Calculations on Re on C's site in 4H-SiC (P63mc) (4H polytype, quasi-cubic (k) C site, charge +1, 2 unpaired electrons, Re relaxed off the site, no free-carrier scattering, 1e20 defects/cm³) with PBEsol (partly with r²SCAN force constants) + T-matrix and Boltzmann transport (remark: the same calculation in r2SCAN missed its lab check on dopants that give free carriers; the defect's scattering is probably a little low; leaves out scattering by the defect's spin or reorientation; from a small supercell, whose images affect the defect strongly) yield a mean phonon scattering rate at 2 THz due solely to defect-induced IFC changes of 0.24 ns⁻¹, a mean phonon scattering rate at 3 THz due solely to defect-induced IFC changes of 1.4 ns⁻¹, a mean phonon scattering rate at 4 THz due solely to defect-induced IFC changes of 5.3 ns⁻¹, a mean phonon scattering rate at 6 THz due solely to defect-induced IFC changes of 88 ns⁻¹, a mean phonon scattering rate at 8 THz due solely to defect-induced IFC changes of 170 ns⁻¹ and a mean phonon scattering rate at 12 THz due solely to defect-induced IFC changes of 150 ns⁻¹.

With PBEsol (partly with r²SCAN force constants) + T-matrix and Boltzmann transport, we obtain for a Ga atom occupying a Zn lattice site in sphalerite TeZn (charge +1, no free-carrier scattering, 1e20 defects/cm³) (remark: the same calculation in r2SCAN missed its lab check on dopants that give free carriers; the defect's scattering is probably a little low) a mean phonon scattering rate at 0.5 THz due solely to defect-induced IFC changes of 0.019 ns⁻¹, a mean phonon scattering rate at 1 THz due solely to defect-induced IFC changes of 0.44 ns⁻¹, a mean phonon scattering rate at 1.5 THz due solely to defect-induced IFC changes of 8.0 ns⁻¹ and a mean phonon scattering rate at 2 THz due solely to defect-induced IFC changes of 7.0 ns⁻¹.